When subsurface interstitial H under the Al-terminated NiAl(100) surface (the most weakly bound atom of an adsorbed layer of 10.6 H atoms/nm² (7 per cell), with the others left on the surface, most stable site 2.15 to 4.3 Å deep) is calculated with rev-vdW-DF2, the vibrational frequency of H in the fixed host (lowest of three modes) is 652 cm⁻¹, the vibrational frequency of H in the fixed host (middle of three modes) is 685 cm⁻¹ and the vibrational frequency of H in the fixed host (highest of three modes) is 1583 cm⁻¹.
We ran rev-vdW-DF2 on a subsurface H interstitial in TiSi(210) (Si/Ti termination) (axes b < c < a, 1.0 H atoms/nm², most stable site 2.15 to 4.3 Å deep) and found that its vibrational frequency of H in the fixed host (lowest of three modes) is 748 cm⁻¹, its vibrational frequency of H in the fixed host (middle of three modes) is 921 cm⁻¹ and its vibrational frequency of H in the fixed host (highest of three modes) is 1030 cm⁻¹.
When Co/Si-terminated CoSi$_2$(110) with H at the transition state for inward diffusion (9.9×10¹⁴ H atoms/cm² adlayer (8 per cell), weakest-bound atom, others on the surface, between most stable sites at ≤ 2.15 Å and 2.15–4.3 Å depth) is calculated with rev-vdW-DF2, the vibrational frequency of H in the fixed host (lower of two modes across the path) is 852 cm⁻¹ and the vibrational frequency of H in the fixed host (higher of two modes across the path) is 1584 cm⁻¹.